Calculations on CaY2Te4 (calcium yttrium telluride) (P2/m, No. 10) with r2SCAN yield an electronic permittivity by r2SCAN of 7.14.
Calculations on Li2C2H2N10·3H2O (P-1) with r2SCAN yield an electronic permittivity by r2SCAN of 2.52.
Calculations on Cs2AgNbSe4 (cesium silver niobium selenide) (Fddd, No. 70) with r2SCAN yield an electronic permittivity by r2SCAN of 4.39.
Calculations on Li2Mo3S4 (lithium molybdenum sulfide) (P1, No. 1) with r2SCAN yield an electronic permittivity by r2SCAN of 10.26.
Calculations on YVO4 (I41/amd) with r2SCAN yield an electronic permittivity by r2SCAN of 3.96.
Calculations on Cd5OS4 (I-4m2) with r2SCAN yield an electronic permittivity by r2SCAN of 5.70.
With r2SCAN, we obtain for In3AsO7 (C2221) an electronic permittivity by r2SCAN of 4.41.
With r2SCAN, we obtain for NaCuS2 (sodium copper sulfide) (Pnnm, No. 58) an electronic permittivity by r2SCAN of 9.24.
Calculations on cation-ordered rock salt trilithium niobate with r2SCAN yield an electronic permittivity by r2SCAN of 3.70.
With r2SCAN, we obtain for GeSb4Se7 (P-3m1, No. 164) an electronic permittivity by r2SCAN of 23.45.
Calculations on dolomite-type barium titanium borate with r2SCAN yield an electronic permittivity by r2SCAN of 3.82.
Calculations on NiSi64 (R-3m) with r2SCAN yield an electronic permittivity by r2SCAN of 12.40.
Calculations on CaTe2O5 (P2_1/c, No. 14) with r2SCAN yield an electronic permittivity by r2SCAN of 3.55.
With r2SCAN, we obtain for Ba3Ir(CN)3 (P6_3/m, No. 176) an electronic permittivity by r2SCAN of 5.61.
Calculations on wurtzite-stannite CZGS with r2SCAN yield an electronic permittivity by r2SCAN of 7.71. In experiments on Cu2ZnGeS4 (phase not stated), the electronic permittivity is 6.3 (Sellmeier extrapolation to infinite wavelength, spectroscopic ellipsometry).
With r2SCAN, we obtain for Ag2MgGeS4 (I-4, No. 82) an electronic permittivity by r2SCAN of 5.71.